Calculated properties

Y2Ni2Si (Immm); PBEsol; lowest q = 0 optical phonon frequency ν_opt (minus sign if imaginary) 135.7 cm^-1; EPC constant λ 0.524; mean free path of electrons at 300 K 3.139 nm
BaYPt₂ (Amm2, no. 38); PBEsol; lowest q = 0 optical phonon frequency ν_opt (minus sign if imaginary) 56.73 cm^-1
wurtzite ZnS (P6₃mc, no. 186), [1-100]–[0001] shear strain: +6.75%; PBEsol; lowest q = 0 optical phonon frequency ν_opt (minus sign if imaginary) 68.62 cm^-1
Hf₄Al₂CB (P-3m1, no. 164); PBEsol; lowest q = 0 optical phonon frequency ν_opt (minus sign if imaginary) 49.74 cm^-1; basal-plane ρe-ph at 300 K 26.43 uOhm cm; 300 K lattice-scattering resistivity along c 275.4 uOhm cm; EPC constant λ 0.548; mean free path of electrons at 300 K 4.859 nm
Hg₃Mg₃Se₅Te (P3m1, no. 156); MACE-MPA-0 (machine-learned potential); lowest q = 0 optical phonon frequency ν_opt (minus sign if imaginary) 19.05 cm^-1
Sc2InAlN4 (R-3m); PBEsol; lowest q = 0 optical phonon frequency ν_opt (minus sign if imaginary) 119.2 cm^-1; relative permittivity εr (electronic contribution, averaged over directions) 8.529; αV/3 (300 K) 8.797 ppm/°C; linear thermal expansion coefficient perpendicular to the c axis at 300 K 8.767 ppm/°C; linear thermal expansion coefficient parallel to the c axis at 300 K 8.857 ppm/°C; Gruneisen gamma at 300 K 1.915
trigonal silver fulminate (AgNCO), at a pressure of 4 GPa; PBEsol; lowest q = 0 optical phonon frequency ν_opt (minus sign if imaginary) 18.94 cm^-1; relative permittivity εr (electronic contribution, averaged over directions) 4.308; direction-averaged n(0) 2.076; linear birefringence (e-ray index minus o-ray index) 0.451
CsKNaSb (P-3m1, no. 164), under uniaxial strain of -3% in the [11-20] direction; HSE06; lowest q = 0 optical phonon frequency ν_opt (minus sign if imaginary) 33.30 cm^-1
Cs₂TeO₄ (I4/mmm, no. 139); HSE06; lowest q = 0 optical phonon frequency ν_opt (minus sign if imaginary) 71.13 cm^-1
In₂GaAlSb₄ (Pm, no. 6); r2SCAN; lowest q = 0 optical phonon frequency ν_opt (minus sign if imaginary) 33.38 cm^-1
NiO₂ (P6₃mc, no. 186); r2SCAN+D3(BJ); lowest q = 0 optical phonon frequency ν_opt (minus sign if imaginary) 35.62 cm^-1
Gd2In (P63/mmc); PBEsol; lowest q = 0 optical phonon frequency ν_opt (minus sign if imaginary) 50.60 cm^-1
Cd₂HgS₂Te (Imm2, no. 44), +3% equibiaxial strain in (010), other strain components zero; LDA; lowest q = 0 optical phonon frequency ν_opt (minus sign if imaginary) 33.81 cm^-1
K₂Na₂ZrS₃Se (Cm, no. 8); PBEsol; lowest q = 0 optical phonon frequency ν_opt (minus sign if imaginary) 54.55 cm^-1; relative permittivity εr (electronic contribution, averaged over directions) 3.051; direction-averaged n(0) 1.747
Rb2LiIrI6 (P-3m1), at 4 GPa; LDA; lowest q = 0 optical phonon frequency ν_opt (minus sign if imaginary) -29.90 cm^-1
AlSb (P6₃/mmc, no. 194); MACE-MPA-0 (machine-learned potential); lowest q = 0 optical phonon frequency ν_opt (minus sign if imaginary) 94.35 cm^-1
SrLiSb (P-6m2, no. 187), in the SrLiBi lattice; HSE06; lowest q = 0 optical phonon frequency ν_opt (minus sign if imaginary) 76.87 cm^-1
Cs2K2ZnAs2 (R-3m); PBEsol; lowest q = 0 optical phonon frequency ν_opt (minus sign if imaginary) 33.89 cm^-1
Sr₂LuWO₆ (C2/m, no. 12); HSE12; lowest q = 0 optical phonon frequency ν_opt (minus sign if imaginary) 89.01 cm^-1
Rb₂LiInF₆ (Fm-3m, no. 225); PBEsol; lowest q = 0 optical phonon frequency ν_opt (minus sign if imaginary) 87.01 cm^-1
Mg₄Mn₄Si₃Ge (I4mm, no. 107), under uniaxial strain of +0.5% in the [110] direction; PBEsol (remark: not the ground state); lowest q = 0 optical phonon frequency ν_opt (minus sign if imaginary) 113.3 cm^-1
Rb₄AgH₅ (R-3m, no. 166); r2SCAN+D3(BJ)-ATM; lowest q = 0 optical phonon frequency ν_opt (minus sign if imaginary) -427.4 cm^-1; relative permittivity εr (electronic contribution, averaged over directions) 3.948; direction-averaged n(0) 1.987
Hf2CdC (R-3m); r2SCAN; lowest q = 0 optical phonon frequency ν_opt (minus sign if imaginary) 76.04 cm^-1
NS₂ (Im-3, no. 204); rVV10; lowest q = 0 optical phonon frequency ν_opt (minus sign if imaginary) 31.06 cm^-1
NbVN (P4/nmm, no. 129); HSE06; lowest q = 0 optical phonon frequency ν_opt (minus sign if imaginary) 146.0 cm^-1
BeGaAlSe4 (I-4); r2SCAN; lowest q = 0 optical phonon frequency ν_opt (minus sign if imaginary) 97.43 cm^-1; relative permittivity εr (electronic contribution, averaged over directions) 6.084; direction-averaged n(0) 2.466; linear birefringence (e-ray index minus o-ray index) -0.001
TaZrCrRu (P4mm, no. 99), in the TaNbCrRu lattice; PBEsol; lowest q = 0 optical phonon frequency ν_opt (minus sign if imaginary) 114.0 cm^-1
L21 CrCo₂Al, (001) plane strained biaxially by +2%; PBEsol; lowest q = 0 optical phonon frequency ν_opt (minus sign if imaginary) 223.0 cm^-1
Cu₂TeI₆ (R-3, no. 148); optB88-vdW; lowest q = 0 optical phonon frequency ν_opt (minus sign if imaginary) 33.34 cm^-1
Sr₃Ca₃SnS₈ (R-3m, no. 166), under uniaxial strain of +1.5% in the [11-20] direction; PBEsol; lowest q = 0 optical phonon frequency ν_opt (minus sign if imaginary) 72.36 cm^-1
Ti3N2 (R3m); PET-MAD-S 1.6 (machine-learned potential); lowest q = 0 optical phonon frequency ν_opt (minus sign if imaginary) 141.3 cm^-1
InGa₃Al₂Sb₆ (P3m1, no. 156); PBEsol; lowest q = 0 optical phonon frequency ν_opt (minus sign if imaginary) 25.90 cm^-1; isotropic average of the lattice thermal conductivity tensor at 300 K 11.12 W/(m·K); κph(300 K) perpendicular to the c axis 12.97 W/(m·K); isotopically pure lattice thermal conductivity κ_pure at 300 K, averaged over x, y and z 11.25 W/(m·K)